DFT results

Calculations on Sr2ScHfAs4 (space group P2/m) with r²SCAN+rVV10 yield a bulk modulus of 70 GPa.
With r2SCAN, we obtain for ordered Mg0.5Zn0.5Rh (space group P4/mmm) a states at the Fermi level of 0.48 per eV per atom.
With r²SCAN+rVV10, we obtain for BaCuS3 (space group P21) a mean Bader basin volume (Ba) of 26.3 Å³, a mean Bader basin volume (Cu) of 13.8 Å³ and a mean Bader basin volume (S) of 26.7 Å³.
With r2SCAN, we obtain for Li3Al3SiO8 (space group R-3m) an electron density of states mass of 0.48 m_e, an effective density of conduction states at 300 K of 8.5e+18 per cm³, a distance to the next conduction band of 2.03 eV, a hole mass of 2.2 m_e, a hole density of states mass of 8.8 m_e and an effective density of valence states at 300 K of 6.6e+20 per cm³.
Calculations on VSbF5 (space group C2/c) with r²SCAN+U yield a volume of 15 Å³/atom.
With r²SCAN+rVV10, we obtain for Ag2TaBr8 (space group P2/m) a mean Bader charge (Ag) of 0.59 e, a mean Bader charge (Ta) of 2.30 e and a mean Bader charge (Br) of -0.43 e.
Calculations on ScTi2Co9 (space group R-3m) with r2SCAN yield an electrons per atom (filled shells, Sc 3d) of 1.9, a band centre from the Fermi level (filled shells, Sc 3d) of -2.46 eV, an electrons per atom (filled shells, Ti 3d) of 2.9, a band centre from the Fermi level (filled shells, Ti 3d) of -2.24 eV, an electrons per atom (filled shells, Co 3d) of 7.8 and a band centre from the Fermi level (filled shells, Co 3d) of -2.86 eV.
Calculations on Mg4CuAg3 (space group P4/mmm) with r2SCAN yield a resistivity times mean free path along worst axis of 10.6 ×10⁻¹⁶ Ω m².
With r2SCAN, we obtain for Mg2Pd3Ag (space group P-3m1) a nearest neighbours (Mg–Pd) of 2.68 Å and a nearest neighbours (Pd–Ag) of 2.74 Å.
Calculations on Ba2Pt4InAs3 (space group P-4m2) with r2SCAN yield an electrons per atom (filled shells, Ba 5p) of 6.0, a band centre from the Fermi level (filled shells, Ba 5p) of -13.28 eV, an electrons per atom (filled shells, Pt 5d) of 9.1, a band centre from the Fermi level (filled shells, Pt 5d) of -3.31 eV, an electrons per atom (filled shells, In 5s) of 1.4 and a band centre from the Fermi level (filled shells, In 5s) of -5.79 eV.
With r²SCAN+rVV10, we obtain for RbKHfS3 (space group C2/c) a hole mass (at 11° from c) of 1.1 m_e, a hole mass (at 11° from the normal to the bc plane) of 2.2 m_e and a hole mass (along b) of 33 m_e.
With r²SCAN shifted to the HSE06 gap, we obtain for Ca2ScUS6 (space group P21/c) a theoretical onset above band gap of 0.54 eV, an onset of direct absorption at 10 per μm of 3.23 eV, a direct absorption at 589 nm of 0.00 per μm and an efficiency of an ideal solar cell 0.5 μm thick by direct absorption of 4.9 %.
With r2SCAN, we obtain for Sr2Cu6As3 (space group P-62m) a mean Bader basin volume (Sr) of 19.5 Å³, a mean Bader basin volume (Cu) of 14.9 Å³ and a mean Bader basin volume (As) of 27.8 Å³.
With r2SCAN, we obtain for V6Mo5Sb (space group Immm) (remark: metallic, and in good metals electrons carry most of the heat) a bulk over shear modulus of 2.73, a longitudinal sound speed of 6.22 km/s, a transverse sound speed of 3.08 km/s, a mean sound speed of 3.46 km/s, a Debye temperature of 421 K and a minimum lattice thermal conductivity of 1.1 W/(m K).
Calculations on Ni9SiSb2 (space group P4/mmm) with r2SCAN yield a mean Bader basin volume (Ni) of 11.0 Å³, a mean Bader basin volume (Si) of 11.2 Å³ and a mean Bader basin volume (Sb) of 16.0 Å³.
Calculations on La2Ir4ZnSi3 (space group P-4m2) with r2SCAN yield an interband ε2 (0.5 eV) of 38, an interband ε2 (0.75 eV) of 28, an interband ε2 (1 eV) of 27, an interband ε2 (1.25 eV) of 22, an interband ε2 (1.5 eV) of 24 and an interband ε2 (2 eV) of 20.